First-principles data

the CHCHCCHC + O → CCHCCHC + OH reaction with all species adsorbed on Ni(111) was studied in rev-vdW-DF2 (remark: not checked against measurements), where its reaction energy with each species adsorbed separately equals 0.34 eV.
the gas-phase dissociative electron attachment e⁻ + Si(NH2)(OMe)3 → Si(OMe)3⁻ + NH2 was studied in B2GP-PLYP-D3(BJ)//ωB97X-D3(BJ) (remark: not checked against measurements), where its 0 K thermochemical threshold energy equals 3.57 eV.